| compound | space group | case | theory | remark | ¹⁷O A_iso [MHz] | uniaxial hyperfine constant b of the oxygen-17 nucleus (A∥ = a + 2b) [MHz] |
|---|---|---|---|---|---|---|
| monoclinic hafnium dioxide | P2₁/c, no. 14 | point defect Rhᵢ, charge +2, spin 1/2, about Ci symmetry, nucleus: O with 4 Hf at 2.18 to 2.28 Å, 2.61 Å from the atom with the most spin, mean of 2 alike | r²SCAN on HSE06 geometries | in a test radical the isotropic part was over 25% off the all-electron value | -45.5 | -13.0 |